At the LAK on r2SCAN geometries level, an In atom (neighbours O at 2.05, 2.09, 2.36 and 2.43 Å; H at 1.69 Å; nearest metal Ga at 3.12 Å; 1.69 Å from the defect) at an O vacancy holding two H (charge 0; as two H on metals; the missing O was bonded to 2 In and 1 Ga; nearest metals In at 2.0 Å, Ga at 2.0 Å, In at 2.9 Å, Ga at 3.6 Å and Ga at 3.9 Å) in amorphous InGaZnO4 (remark: such values missed their lab check, which had only other elements; a learned potential made the glass; includes a lasting rearrangement of the glass) shows a ¹¹⁵In nuclear quadrupole coupling constant (C_Q) of -561 MHz and a ηQ of 0.53.